PBEsol on HSE06 geometries gives a Si dangling bond (backed by three O) with added F (charge 0; 5.6 Å into the amorphous SiO2 from the interface; nearest its centre are F at 0.8 Å, Si at 0.8 Å and O at 2.0 Å) in a stack of nitrided SiO2 on (001) silicon (remark: atoms' shifts narrowly missed their lab check; one small model of the interface) a defect-induced ΔEB(Si 2p) (initial state, averaged over 2 atoms 3.6 Å from the defect center) of -0.03 eV and a defect-induced initial-state Si 2p CLS of a single atom at 3.7 Å from the centre of the defect of -0.11 eV. PBEsol on HSE06 geometries predicts that interstitial O (charge 0; 0.9 Å into the Si from the interface; nearest its centre are O at 0.0 Å, Si at 1.6 Å and Si at 1.6 Å) in a stack of Si4O5N2/Si(001) interface (remark: atoms' shifts narrowly missed their lab check; one small model of the interface) has a defect-induced initial-state Si 2p CLS of a single atom at 3.9 Å from the centre of the defect of -0.01 eV, a defect-induced initial-state O 1s CLS of a single atom at 3.9 Å from the centre of the defect of 0.01 eV, a defect-induced initial-state Si 2p CLS of a single atom at 4.0 Å from the centre of the defect of 0.09 eV and a defect-induced initial-state N 1s CLS of a single atom at 4.2 Å from the centre of the defect of 0.05 eV.